Calculated properties

Tl2Cu2ThTe4 in #12; r2SCAN+rVV10; occupation n_5f per Th atom 0.6; normalized first moment of the occupied Th 5f projected density of states about the VBM -1.55 eV; occupation n_5s per Te atom 1.7; normalized first moment of the occupied Te 5s projected density of states about the VBM -11.18 eV; occupation n_5p per Te atom 4.5; normalized first moment of the occupied Te 5p projected density of states about the VBM -2.71 eV
CaCu4Ga6 in P-6m2; r2SCAN; occupation n_3d per Cu atom 9.7; Cu 3d-band center vs. EF (occupied states) -3.82 eV; occupation n_4s per Ga atom 1.2; Ga 4s-band center vs. EF (occupied states) -6.39 eV; occupation n_4p per Ga atom 2.3; Ga 4p-band center vs. EF (occupied states) -3.99 eV
LaRu3Ga2 in #191; r2SCAN; occupation n_5d per La atom 2.1; La 5d-band center vs. EF (occupied states) -2.54 eV; occupation n_4f per La atom 0.2; La 4f-band center vs. EF (occupied states) -1.62 eV; occupation n_4d per Ru atom 7.3; Ru 4d-band center vs. EF (occupied states) -2.28 eV
Sc2HfS5 in #63; r2SCAN; occupation n_3d per Sc atom 1.6; occupation n_5d per Hf atom 2.6; occupation n_3p per S atom 4.8; normalized first moment of the occupied S 3p projected density of states about the VBM -2.46 eV
PdIrTeO6 in #163; r2SCAN; occupation n_4d per Pd atom 8.4; Pd 4d-band center vs. EF (occupied states) -2.73 eV; occupation n_5d per Ir atom 6.7; Ir 5d-band center vs. EF (occupied states) -3.41 eV; occupation n_5s per Te atom 0.9; Te 5s-band center vs. EF (occupied states) -10.55 eV
Sc4Zn2GaAl in #166; r2SCAN; occupation n_3d per Sc atom 2.0; Sc 3d-band center vs. EF (occupied states) -1.70 eV; occupation n_3d per Zn atom 9.9; Zn 3d-band center vs. EF (occupied states) -7.40 eV; occupation n_4s per Ga atom 1.3; Ga 4s-band center vs. EF (occupied states) -6.63 eV
Ag6SnBi in #187; r2SCAN; occupation n_6s per Bi atom 1.9; Bi 6s-band center vs. EF (occupied states) -11.19 eV; occupation n_6p per Bi atom 3.8; Bi 6p-band center vs. EF (occupied states) -3.36 eV
C6H18B3Cl6N3Si3 in R3c; r2SCAN+rVV10; occupation n_2p per N atom 4.2; normalized first moment of the occupied N 2p projected density of states about the VBM -3.48 eV; occupation n_1s per H atom 0.7; normalized first moment of the occupied H 1s projected density of states about the VBM -5.45 eV; occupation n_3p per Si atom 1.5; normalized first moment of the occupied Si 3p projected density of states about the VBM -4.37 eV
Sc2H2BrCl3 in #156; r2SCAN+rVV10; occupation n_3d per Sc atom 1.7; occupation n_1s per H atom 1.2; normalized first moment of the occupied H 1s projected density of states about the VBM -3.02 eV; occupation n_4p per Br atom 5.3; normalized first moment of the occupied Br 4p projected density of states about the VBM -2.21 eV; occupation n_3p per Cl atom 5.4
ScHf6Zr in #38; r2SCAN; occupation n_3d per Sc atom 1.8; Sc 3d-band center vs. EF (occupied states) -1.38 eV; occupation n_5d per Hf atom 3.0; Hf 5d-band center vs. EF (occupied states) -1.58 eV; occupation n_4d per Zr atom 3.1; Zr 4d-band center vs. EF (occupied states) -1.53 eV
VNCl4 in P-1; r2SCAN+U+rVV10; occupation n_3d per V atom 3.3; normalized first moment of the occupied V 3d projected density of states about the VBM -2.61 eV; occupation n_2p per N atom 3.4; normalized first moment of the occupied N 2p projected density of states about the VBM -4.11 eV; occupation n_3p per Cl atom 5.1; normalized first moment of the occupied Cl 3p projected density of states about the VBM -2.55 eV
Li3Cu4CrO8 in #12; r2SCAN+U; occupation n_3d per Cu atom 9.2; Cu 3d-band center vs. EF (occupied states) -4.05 eV; occupation n_3d per Cr atom 4.0; Cr 3d-band center vs. EF (occupied states) -3.11 eV; occupation n_2p per O atom 5.1; O 2p-band center vs. EF (occupied states) -3.46 eV